Computed values

Calculations on a freestanding sheet of S1 Se1 Sn1 with DFT (PBE) yield a calculated band gap of 0.2 eV.
With DFT (PBEsol), we obtain for Nb1 O6 Sb1 Sr2 (Pmm2) a mass density of 4.843 g/cc, an avg. NN distance r_NN of 2.040 Å, a cell length a of 3.846 Å, a unit-cell edge length b of 5.893 Å, a c of 7.350 Å and a ⟨d_NN⟩ (Sr site, 6-fold coordination) of 2.519 Å.
Calculations on titanium monotelluride (TiTe) (Fm-3m) with DFT (PBEsol) (remark: not the ground state; doubtful) yield a ⟨v_F⟩ of 3.203 10⁵ m/s and an energy relative to the NiAs-type phase of 311.5 meV per atom.
Calculations on As2 I2 Nb1 Sb1 (Imm2) with PET-OMAD-S (machine-learned potential) yield a volume per atom of 30 Å³/atom.